{"formula": "a Si dangling bond (backed by two O and one Si) near the interface of SiO2 on Si(001) (model 2)", "case": "0.9 Å into the amorphous SiO2 from interface 1, total charge -1, reaction: Si-H → H in one of that atom's back bonds", "xc": "HSE06", "remark": "one path at one site in one model; the bonds that change differ from those named; this method missed its lab check", "energy of the transition state relative to the neutral passivated site alone and an electron at the conduction edge of Si [eV]": 2.62}